rev-vdW-DF2 run on Al(CH3)2 adsorbate on Al-terminated Al3Ta(110) bearing 17.2 F atoms nm⁻², A = 1.4 nm² (remark: the surface itself rearranges; the layer rearranges into a lower form than its reference; may include a further rebuilding of the surface; the layer is metastable) finished: largest Al-C bond length inside the adsorbate = 1.95 Å, carbon–hydrogen bond length in the adsorbate = 1.10 Å
rev-vdW-DF2 run on Al(C2H5)3 adsorbed on Al-terminated γ-TiAl(110) precovered with 8.8 CH3 per nm², 1.37 nm² cell (remark: the surface itself rearranges; the layer has a lower arrangement that the search missed; the search may have missed a lower arrangement of the layer; may include a further rebuilding of the surface; the layer is metastable) finished: largest Al-C bond length inside the adsorbate = 2.00 Å, r_max(C–C), adsorbate-internal bonds = 1.54 Å